First-principles data

rev-vdW-DF2 run on CH3CCH2 adsorbed on Al-terminated θ-CuAl2(001) (remark: this method missed its lab check) finished: formation energy relative to CH4(g) and H2(g) = 1.97 eV
r2SCAN+rVV10//rev-vdW-DF2 run on CH3C(C)CH adsorbed on Ru(0001) precovered with 3.9 N per nm², 1.02 nm² cell (remark: the same calculation in rev-vdW-DF2 missed its lab check on clean surfaces; the layer rearranges into a higher form than its reference, and a lower one may exist; the search may have missed a lower arrangement of the layer) finished: formation energy relative to CH4(g) and H2(g) = 3.96 eV, weakening of adsorption relative to the clean surface (positive if weaker) = 0.75 eV
HSE06 (relaxed in HSE06) run on F_i in amorphous InGaZnO4 generated with a cooling rate of 270 K/ps, fluoride site in the -1 state, cation–F distances 1.99 Å (Zn), 2.09 Å (In), 2.36 Å (Zn), EF at the CB edge, vs. ½F2 (remark: a learned potential made the glass; not checked against measurements; one site in one model) finished: E_form, charge state -1 = -3.17 eV
r2SCAN+rVV10//rev-vdW-DF2 run on SiN on the Al-terminated (100) surface of RuAl (remark: the same calculation in rev-vdW-DF2 missed its lab check) finished: energy of formation from NH3(g), SiH4(g) and H2(g) = 0.33 eV